Calculated properties

We ran r2SCAN on an In atom (neighbours O at 2.11, 2.15, 2.18, 2.29 and 2.55 Å; nearest metal In at 2.83 Å; 4.73 Å from the defect) with the most spin in its sphere at an O vacancy holding one H (charge 0; as H on metal; the missing O was bonded to 1 In, 1 Ga and 1 Zn; nearest metals Zn at 1.4 Å, Ga at 2.0 Å, In at 3.0 Å, In at 3.2 Å and Ga at 3.3 Å) in a-InGaZnO4 model prepared by cooling at 270 K/ps (remark: not checked against measurements; a learned potential made the glass; it may ionize in a larger cell; this method's Ga and In couplings were 30 to 70% too small in two measured radicals; the isotropic part lacks core polarization; this form is never the stable one in HSE06) and found that its ¹¹⁵In isotropic hyperfine coupling constant is 3117 MHz, its smallest-magnitude eigenvalue of the In-115 hyperfine matrix is 3044 MHz, its ¹¹⁵In hyperfine coupling tensor principal component (intermediate in magnitude) is 3049 MHz and its A_max(¹¹⁵In) (hyperfine principal value of largest magnitude) is 3259 MHz.